Q: What does DFT (PBEsol) give for ZnMnSeTe (R-3m) (collinear AFM, moments changing sign from one (0001) plane to the next)?
A: The net moment is 0.05 μB per atom.

Q: What does PW91 give for Ti2Ag intermetallic (P63/mmc)?
A: The net moment is 0.60 μB per atom.

Task: estimate the SevenNet-l3i5 (machine-learned potential) result for RuIr2NbO8 (Imm2).
Answer: energy of formation -1.28 eV per atom

Q: What does r2SCAN meta-GGA give for ScSn3Ge4 (scandium tin germanide) (Pm-3m)?
A: The volume is 23.2 Å³ per atom.